Calculated properties

| formula | space group | method | remark | result |
|---|---|---|---|---|
| BaCaIP | R3m, #160 | hybrid DFT (HSE06) | - | calculated least direct gap 2.26 eV; calculated band gap with spin-orbit coupling 2.09 eV; calculated least direct gap with spin-orbit coupling 2.25 eV |
| Ac₂B₄O₉ | P1̄, #2 | DFT (r2SCAN) | - | electrons per atom (filled shells, Ac 6d) 1.0; band centre from the valence band top (filled shells, Ac 6d) -2.57 eV; electrons per atom (filled shells, Ac 5f) 0.4; band centre from the valence band top (filled shells, Ac 5f) -2.19 eV; electrons per atom (filled shells, B 2p) 1.0; band centre from the valence band top (filled shells, B 2p) -5.10 eV |
| F₁₁Kr₃Sb | P1̄, #2 | r²SCAN+rVV10 | - | calculated least direct gap 2.07 eV; calculated band gap with spin-orbit coupling 2.01 eV |
| Co₄O₈Sr | C2/m, #12 | r²SCAN+U | - | electron mass (along b) 3.1 m_e; electron mass (at 3° from a) 5.7 m_e; electron mass (at 3° from the normal to the ab plane) 30 m_e |
| Na₃Nd₂S₆Tb | C2/m, #12 | r²SCAN shifted to the HSE06 gap | - | refractive index at long wavelengths 2.23; electronic permittivity 4.98; refractive index at 589 nm 2.35; birefringence at long wavelengths 0.123; birefringence at 589 nm 0.151; Abbe number 14 |
| Au₃BiCa₂ | Pmm2, #25 | DFT (r2SCAN) | - | mean Bader charge (Ca) 1.45 e; mean Bader charge (Au) -0.83 e; mean Bader charge (Bi) -0.40 e |
| Rb5Ce2Br12 | C2/m | r²SCAN+U | - | nearest neighbours (Ce–Br) 2.90 Å; nearest neighbours (Rb–Br) 3.33 Å |
| InSe | Pmmn | r²SCAN+rVV10 | - | mean Bader charge (In) 0.85 e; mean Bader charge (Se) -0.85 e |
| Ho₂Na₃PrSe₆ | C2/m, #12 | hybrid DFT (HSE06) | 4f levels left out | calculated least direct gap 3.05 eV |
| MoW₅ | Cmmm, #65 | DFT (r2SCAN) | - | plasma frequency 7.14 eV; rms Fermi velocity 8.80 ×10⁵ m/s; resistivity times mean free path 9.07 ×10⁻¹⁶ Ω m²; lowest plasma frequency 6.99 eV; highest plasma frequency 7.22 eV; resistivity times mean free path along best axis 8.75 ×10⁻¹⁶ Ω m² |
| Ba₂O₆WY | P4₂/m, #84 | r²SCAN+U | - | mean Bader basin volume (Ba) 22.8 Å³; mean Bader basin volume (Y) 11.8 Å³; mean Bader basin volume (W) 9.5 Å³; mean Bader basin volume (O) 13.8 Å³ |
| Rb2Cd2SeS2 | C2/m | r²SCAN+rVV10 | - | volume 30 Å³ per atom |